Simulation summary

crystal  symmetry  system  method  remark  result
Mo$_4$Nb  No. 139  -  DFT (LDA)  doubtful: it includes the strain energy of another functional's geometry  formation energy per atom 0.32 eV atom⁻¹
SnTa$_3$S$_6$  No. 193  biaxial ε$_∥$ = -1%, (0001) plane  DFT-PBE  -  average DOS within approximately ±0.4 eV of the Fermi level 0.271 states/eV per atom; ΔE vs. the undeformed cell 2.872 meV per atom; average in-plane stress (σ$_{xx}$ + σ$_{yy}$)/2 (tensile > 0) -2.046 GPa